First-principles data

## ZnBeTe2 (I-42d)
HSE06 hybrid DFT results
calculated band gap: 2.77 eV

## LaYO2(O2) (Cm)
r2SCAN meta-GGA results
density: 5.71 g/cm³
energy above competing phases: 28 meV/atom
cohesive energy: 6.39 eV/atom

## LiCu2VS4 (P-42m), temperature: 300, mass of: V, mass: 180.9
Boltzmann equation in the hybrid HSE06, with V's mass set to 180.9 results
share of the lattice thermal conductivity that is tunnelling between modes at 300 K by the Boltzmann equation in HSE06, with one element's mass changed: 1.09 %
share of the heat-carrying phonons' scattering that is by four-phonon collisions at 300 K by the Boltzmann equation in HSE06, with one element's mass changed: 16.0 %
free path beyond which half of the heat is carried at 300 K by the Boltzmann equation in HSE06, with one element's mass changed: 103.0 nm
lattice thermal conductivity along a at 300 K by the Boltzmann equation in HSE06, with one element's mass changed: 9.34 W/(m K)
lattice thermal conductivity along b at 300 K by the Boltzmann equation in HSE06, with one element's mass changed: 9.34 W/(m K)
lattice thermal conductivity along c at 300 K by the Boltzmann equation in HSE06, with one element's mass changed: 3.19 W/(m K)

## K2(NO3)(N3) (Pca2_1, No. 29)
HSE06 hybrid DFT results
calculated least direct gap: 3.33 eV